Calculated properties

We ran r²SCAN+rVV10 on monoclinic AsBiLa4Se2 [No. 10] and found that its average QTAIM atomic volume of La is 23.9 Å3, its average QTAIM atomic volume of Bi is 42.9 Å3, its average QTAIM atomic volume of As is 36.4 Å3 and its average QTAIM atomic volume of Se is 34.6 Å3.

When trigonal CrCmTeO6 [No. 163] is calculated with r²SCAN+U, the average QTAIM atomic volume of Cr is 7.7 Å3, the average Bader volume of Cm is 17.8 Å3, the average QTAIM atomic volume of Te is 8.4 Å3 and the average QTAIM atomic volume of O is 13.7 Å3.

We ran r2SCAN meta-GGA on Na3Ag3CdCl8 [R-3m] and found that its average QTAIM atomic volume of Na is 9.2 Å3, its average QTAIM atomic volume of Ag is 19.8 Å3, its average QTAIM atomic volume of Cd is 15.7 Å3 and its average QTAIM atomic volume of Cl is 30.0 Å3.

When AgCrTiS4 [P2/m] is calculated with r2SCAN meta-GGA, the average QTAIM atomic volume of Ag is 18.3 Å3, the average QTAIM atomic volume of Cr is 9.4 Å3, the average QTAIM atomic volume of Ti is 8.8 Å3 and the average QTAIM atomic volume of S is 24.2 Å3.

We ran r²SCAN+U on monoclinic F8Ni2Pd [No. 12] and found that its average QTAIM atomic volume of Ni is 8.8 Å3, its average QTAIM atomic volume of Pd is 10.6 Å3 and its average QTAIM atomic volume of F is 12.4 Å3.

We ran r2SCAN meta-GGA on orthorhombic Ni6SnZn5 [No. 65] and found that its average QTAIM atomic volume of Ni is 12.3 Å3, its average QTAIM atomic volume of Zn is 11.4 Å3 and its average QTAIM atomic volume of Sn is 15.9 Å3.

When tetragonal B4Fe4Sc [No. 86] is calculated with r2SCAN meta-GGA, the average QTAIM atomic volume of Sc is 10.8 Å3, the average QTAIM atomic volume of Fe is 10.4 Å3 and the average QTAIM atomic volume of B is 9.5 Å3.

When rhombohedral Ag2Cl6MgPb [No. 146] is calculated with r²SCAN+rVV10, the average QTAIM atomic volume of Ag is 20.0 Å3, the average QTAIM atomic volume of Pb is 23.8 Å3, the average QTAIM atomic volume of Mg is 5.6 Å3 and the average QTAIM atomic volume of Cl is 29.1 Å3.

When rhombohedral B12ClFr3H12 [No. 166] is calculated with r2SCAN meta-GGA, the average QTAIM atomic volume of Fr is 42.8 Å3, the average QTAIM atomic volume of B is 6.7 Å3, the average QTAIM atomic volume of H is 11.2 Å3 and the average QTAIM atomic volume of Cl is 39.9 Å3.

When hexagonal MgSnZn [No. 186] is calculated with r2SCAN meta-GGA, the average QTAIM atomic volume of Mg is 7.4 Å3, the average QTAIM atomic volume of Zn is 21.4 Å3 and the average QTAIM atomic volume of Sn is 34.6 Å3.

We ran r²SCAN+rVV10 on CaAg2SiTe4 [I222] and found that its average QTAIM atomic volume of Ag is 23.4 Å3, its average QTAIM atomic volume of Ca is 16.4 Å3, its average QTAIM atomic volume of Si is 15.4 Å3 and its average QTAIM atomic volume of Te is 39.0 Å3.

When tetragonal CoGa10La2 [No. 139] is calculated with r2SCAN meta-GGA, the average QTAIM atomic volume of La is 22.9 Å3, the average QTAIM atomic volume of Co is 14.7 Å3 and the average QTAIM atomic volume of Ga is 18.5 Å3.